First-principles data

crystal & space group & case & observed & functional & remark & result \\
\hline
Al5 B6 Co1 O18 & No. 147 & - & - & DFT (r2SCAN) & - & compression modulus 229 GPa \\
PtSi2 & Pnnm & - & - & DFT (r2SCAN) & - & mean atomic volume 16.0 Å3/atom \\
Mg3 N3 O1 W1 & No. 221 & - & - & r²SCAN, for the best-conducting or the mean polarisation & - & lowest plasmon excitation energy (polarization-averaged or polarized along the best-conducting direction) 1.85 eV \\
CsIn5Te8 & I-4m2 & temperature: 300 & - & Boltzmann equation in PET-MAD, on a structure that the potential relaxed and DFT didn't & - & average lattice thermal conductivity at 300 K from the Boltzmann transport equation with a machine-learned potential 0.59 W/m·K; MLIP-BTE lattice thermal conductivity κL in the best-conducting direction at 300 K 0.72 W/m·K; lattice thermal conductivity along the least conductive direction at 300 K (BTE, machine-learned potential) 0.52 W/m·K; highest-to-lowest directional ratio of lattice thermal conductivity κl at 300 K obtained by solving the BTE with a machine learning potential (MLP) 1.38; Tr(κL)/3 of the isotope-pure crystal at 300 K from the phonon Boltzmann equation with an ML interatomic potential 0.59 W/m·K; mode-averaged relative phonon linewidth ⟨Γ/ω⟩ (MLFF + BTE, 300 K) 2.02 % \\
Mg1 O4 Si1 Zn1 & No. 74 & temperature: 300, grain: 20, mass of: Zn, mass: 24.3 & - & Boltzmann equation in PET-MAD, on a structure that the potential relaxed and DFT didn't, with Zn's mass set to 24.3 & - & mean LTC at 300 K and 20 nm grain size from BTE calculations with a machine-learned force field after changing the mass of one element 7.52 W/m·K \\
Ge1 Te7 Y2 & No. 65 & - & - & optB86b-vdW & - & density 6.44 g/cm³; formation energy with respect to competing phases 46 meV atom⁻¹; total density of states (TDOS) at EF 0.29 per eV per atom \\
Co1 Mn1 Se2 & No. 122 & - & - & HSEsol & - & mean atomic volume 23.2 Å3/atom \\
Cu4MgNb2Te8 & C222 & temperature: 300 & - & DFT (r2SCAN) & - & lattice thermal conductivity along the c axis at 300 K (BTE, r2SCAN) 3.99 W/m·K \\
S1 Se5 & No. 13 & temperature: 600, bands: hse06, carriers: electrons, doping: 19 & - & AMSET without the carriers' screening of phonons (r²SCAN's bands fitted to HSE06's, with spin-orbit coupling) & - & AMSET-calculated electron mobility μe at 600 K 72 cm² V⁻¹ s⁻¹; second-best-axis μn at 600 K computed with AMSET 36 cm² V⁻¹ s⁻¹; Fröhlich scattering fraction for electrons in the impurity-free crystal at 600 K 52 %; electron POP scattering rate at 600 K (undoped crystal) 24.7 per ps; AMSET-calculated mobility at 600 K for an electron concentration of 10¹⁹ cm⁻³ 41 cm² V⁻¹ s⁻¹; n-type electrical conductivity from AMSET at a carrier density of 10¹⁹ cm⁻³ and T = 600 K 66 S/cm \\
(120) Ag2 Cd1 Si1 Te4 surface & No. 31 & - & - & DFT (r2SCAN) & - & surface energy σ 0.20 J/m^2 \\
O3 Ti2 & No. 60 & - & O3 Ti2 (corundum, R-3c): density 4486 kg/m³ (calculated density) & r²SCAN+U & - & density 4.57 g/cm³; formation energy with respect to competing phases 21 meV atom⁻¹ \\
CdGaSbS & Pmn21 & - & - & r²SCAN+rVV10 & - & density 5.24 g/cm³; formation energy with respect to competing phases 17 meV atom⁻¹; cohesive energy 3.04 eV per atom \\
(202̄1) C3 Nb1 Zr2 surface & No. 194 & - & - & DFT (r2SCAN) & perhaps lowered by a distortion & surface energy σ 2.53 J/m^2 \\
As1 F6 In1 & No. 148 & - & - & r²SCAN+rVV10 & - & density 4.37 g/cm³; formation energy with respect to competing phases 284 meV atom⁻¹; cohesive energy 3.63 eV per atom \\
ScOI & I4/m & - & - & hybrid DFT (HSE06) & - & theoretical smallest valence-to-conduction band separation at the same k-point 3.60 eV; theoretical Eg^SOC 2.99 eV \\
Hf7 Os8 Sc1 & No. 221 & - & - & DFT (r2SCAN) & - & magnetic moment per atom 0.00 Bohr magnetons per atom \\